Computed values

Calculations on ZnHg$_{3}$CdMgTe$_{6}$ [P1] with HSEsol (remark: doubtful: it includes the strain energy of another functional's geometry) yield an alloy formation enthalpy from the Cm parent compounds Cd$_{2}$Hg$_{3}$ZnTe$_{6}$ and Mg$_{2}$Hg$_{3}$ZnTe$_{6}$ of 0.009 meV atom⁻¹.